ZnInGaO4 in R3m, Hf on In's site, ordered model, charge +1, no free-carrier scattering, 1e20 defects/cm³, averaged over directions
functional: HSE06 (partly with r2SCAN force constants) + T-matrix and Boltzmann transport
remark: the same calculation in r2SCAN missed its lab check on dopants that give free carriers; the defect's scattering is probably a little low; the real, disordered material conducts heat much less well; probably a little high, from the phonon mesh
lattice thermal conductivity reduction at 300 K: 10 %
1/κ_defective − 1/κ_pristine at 300 K: 4.4 m K/kW

(Ca, Sn)-codoped w-AlN with Ca on 16.7% and Sn on 16.7% of cation sites, stress-free, one quasi-random Al32Ca8Sn8N48 cell
functional: r²SCAN
remark: the same calculation in r2SCAN+rVV10 missed its lab check
ordinary component of the high-frequency dielectric tensor, E ⊥ c: 4.93
ε_∞,∥: 5.10

NH3-adsorbed α-cristobalite SiO2 (101) surface, 4.9 single silanol groups/nm², coverage 0.61 per nm², intact
functional: ωB97M-V//r2SCAN+rVV10
remark: the same calculation in r2SCAN+rVV10 missed its lab check
binding energy to the surface (negative if bound): -0.63 eV

Al13 Ru4 in C2/m, No. 12
functional: rev-vdW-DF2
top of the phonon spectrum, neglecting LO/TO splitting: 446 1/cm
E_ZPE: 0.045 eV/atom
vibrational contribution to the molar entropy at 298 K, per mole of formula units: 427.8 J/(mol K)

gaseous C3F6, name: hexafluoropropene
functional: PBE0-D3(BJ)//ωB97X-D3(BJ)
remark: this method's mean absolute error is over its lab check's limit
adiabatic electron affinity E_ea: 0.30 eV

protolytic elimination of HCl from AlCl3 + HCOOH to form Al(HCOO)Cl2 in the gas phase
functional: ωB97X-D3(BJ)
length of the newly formed Al–O bond in the first product: 1.89 Å
Mayer bond order (MBO) of the newly formed Al–O bond in the first product: 1.33
Hirshfeld charge q(Al) in the first product: 0.53 e
newly formed H–Cl bond distance in product 2: 1.28 Å
Mayer's bond order for the new hydrogen-chlorine bond in the second-listed product: 0.99

gaseous TiCl3Br, name: bromotrichlorotitanium
functional: ωB97X-D3(BJ)
net Hirshfeld charge on the Ti atom: 0.39 e
Hirshfeld (stockholder) charge of each Cl atom: -0.10 e
net Hirshfeld charge on the Br atom: -0.07 e

isolated slab with 5 metal-atom layers built from bulk non-polar Pbcn Hf0.5Zr0.5O2 in the (111) orientation, indexed on a 4.9 × 5.7 × 5.2 Å cell, Hf and Zr in alternate planes, at +3% biaxial strain, bare
functional: r2SCAN+rVV10
remark: not checked against measurements; it may have no barrier to the lower form; only metastable
surface excess stress parallel to the cell edge of length 7.40 Å (positive values indicate tension): 0.95 N/m
transverse surface stress (90° to the 7.40 Å cell axis, tensile > 0): 0.88 N/m
shear surface stress along the 7.40 Å cell edge (absolute value): 0.60 N/m

one In atom on substrate-free monolayer 1H-TaS2 with one vacant Ta site, at its deepest site
functional: rev-vdW-DF2
atom–sheet distance, measured from the sheet's mid-plane: 0.01 Å
Bader effective charge of In, positive for electron loss: 1.10 e
Hirshfeld spin population of In, N↑ − N↓: 0.00 μ_B
spin moment of the whole cell (N↑ − N↓): 0 μ_B
minimum In–S separation: 2.64 Å
minimum In–Ta separation: 3.36 Å

CCHC adsorbed on the Rh(111) surface
functional: rev-vdW-DF2
remark: this method missed its lab check
ΔE_f [CH4(g)/H2(g) reference]: 3.86 eV

interstitial C at the asymmetric 52.2° grain boundary (3 -4 0)/(2 -11 10) (Σ75) in bcc Mo, site ranked 42 of 140 from the most stable by a learned potential, 0.67 solute atoms per nm²
functional: r²SCAN
remark: not checked against measurements
segregation energy E_seg, referenced to the lowest-energy site in bulk Mo (negative means segregation is favorable): -1.46 eV

an extra Cu atom in amorphous Ni50Ta50, relaxed from the largest voids, mean over sites
functional: PBEsol on r2SCAN geometries
remark: not checked against measurements; a learned potential made the glass; other atoms move most in some hops
E_sol(TS) of the lowest-barrier hop, ref. bulk Cu: 2.21 eV

bare TiN(100), reaction AlMe3 → AlMe2* + Me* (AlMe3 = trimethylaluminium), 1.16 nm² cell
functional: r2SCAN+rVV10
remark: this method missed its lab check on barriers
reaction barrier from the adsorbed state: 1.62 eV
apparent barrier (transition state vs. separated reactants): -0.54 eV

Ge (germanium) in Fd-3m, No. 227, V_Ge at an undissociated perfect screw dislocation, Burgers vector 1/2⟨110⟩, line along ⟨110⟩, core structure: glide set, reconstructed with a double period, one defect per 16.1 Å of line
functional: HSE06 on r2SCAN geometries
remark: the same calculation in r2SCAN missed its lab check in Si; an electronic state is unsure; the clean core has a lower form
dislocation binding energy (positive = attractive), E_F at 48% of the gap above the VBM, charge 0 at the core and -2 in the bulk: 1.90 eV
binding energy to the dislocation in charge state 0 (positive = attractive): 2.07 eV
binding energy to the dislocation in charge state -2 (positive = attractive): 1.74 eV

YAG (yttrium aluminum garnet), Ru(i) defect
functional: G0W0@r2SCAN + r2SCAN relaxation energies
remark: a lower state may be missing; less sure for a partly filled d or f shell; an unsure finite-size correction; the host's gap may be too narrow; not converged with the cell's size; not checked against measurements
(+3/+2) thermodynamic transition level above the valence band edge: 3.04 eV

gaseous TiMeF2⁻, triplet, anion of: difluoro(methyl)titanium
functional: ωB97X-D3(BJ)
remark: a ground state's spin is unsure
Ti–C separation: 2.212 Å
center-to-ligand Ti-F separation: 1.882 Å
smallest C–Ti–F bond angle: 111 deg
maximum C–Ti–F valence angle: 115 deg
fluorine–titanium–fluorine angle: 134 deg